Calculated properties

1. α-trisilicon tetranitride (P31c), S_N defect, at the 6c position, 3 × Si at ⟨d⟩ = 1.73 Å: r2SCAN (remark: this charge state isn't settled) local magnetic moment on the S atom in charge state -2, within its PAW sphere 0.09 μ_B